* α-cristobalite SiO<sub>2</sub>(101) with 4.9 single Si-OH groups per nm², reaction O-Ni(dmamp)* + H2O → O-Ni(OH)* + Hdmamp (co-reactant's ligand exchange; following O-H* + Ni(dmamp)2 → O-Ni(dmamp)* + Hdmamp; the grafted Ni is bonded to one O and one OH of the surface; dmamp = 1-dimethylamino-2-methyl-2-propoxo), 1.63 nm² supercell: r2SCAN+rVV10 (remark: this method missed its lab check on barriers; a lower path may exist; a spin crossing wasn't calculated; the reference surface isn't in its lowest form; the reference surface relaxed to a lower form) activation barrier (from the adsorbed state) 0.43 eV, reverse barrier (from the adsorbed products) 0.20 eV, overall barrier (largest rise from any state to a later one, desorption included) 1.83 eV